Simulation summary

- thermal ALD of Ru on Ru(0001) from Ru3(CO)12, then HCHO, doses: 10 Pa for 2 s then 100 Pa for 10 s, with 5 s purges: a mean-field microkinetic model on rev-vdW-DF2 (worse than guessing on published processes) (remark: this model missed its lab check; the model has no sink for the precursor's carbon, so any that stays limits growth; no growth of Ru, with solid C favoured; that may be false, as this functional puts deposition too far uphill; a gap in growth may be false, as a full layer can jam in the model) net Ru gain per ALD cycle at a substrate temperature of 300 °C 0.00 atoms/nm²